Mg on Ga's site near the interface of Si3N4 on the polar faces of GaN, 0.9 Å into the GaN from interface 1, the Ga face, (0001), of GaN against Si3N4; DFT-HSE06 (remark: one site in one model; this method missed its lab check); thermodynamic charge transition level ε(0/-1) referenced to the GaN valence band maximum 1.00 eV
O vacancy with added NH near the interface of Al2O3 on GaN(0001), 0.8 Å into the amorphous Al2O3 from interface 1, the Ga face, (0001), of GaN against Al2O3; TASK (remark: one site in one model; one charge is only metastable; the glass itself may hold the carrier; the same calculation in HSE06 missed its lab check); thermodynamic charge transition level ε(+1/0) referenced to the GaN valence band maximum -0.80 eV